1. isolated Cs atom on suspended graphene with a 555-777 reconstructed double vacancy: RPBE on r2SCAN+rVV10 geometries (remark: the same calculation in r2SCAN+rVV10 missed its lab check) binding energy at the most stable site, relative to the free atom (positive = bound) 2.17 eV, transition-state energy for penetration relative to the free atom 11.94 eV, most favorable site energy, adatom on the perfect sheet as reference -1.07 eV, energy at the through-sheet saddle point with respect to an adatom on the defect-free sheet 13.04 eV
2. reaction Hacac* → acac* + H* on Ni/Si-terminated NiSi(010) (axes b < a < c), Hacac: acetylacetone (enol), acac: acetylacetonate: RPBE//rev-vdW-DF2 activation barrier relative to the adsorbed reactant 0.37 eV, E_a,app (from the gas-phase reactant) -0.14 eV
3. grain-boundary diffusion of B in the bcc Mo Σ13 (510)[001] symmetric tilt boundary: RPBE (remark: the same calculation in r2SCAN missed its lab check) energy difference between substitutional B and the most stable state of B there 1.80 eV, ΔE(B_i) relative to the most stable B state there 0.00 eV
4. gaseous NiMe2, name: dimethylnickel: binary-encounter-Bethe (BEB) theory on G0W0 levels//ωB97X-D3(BJ) (remark: not checked against measurements; a ground state's spin is unsure) total electron-impact ionization cross section at the peak 9.82 Å², position of the maximum in the electron ionisation cross-section 90 eV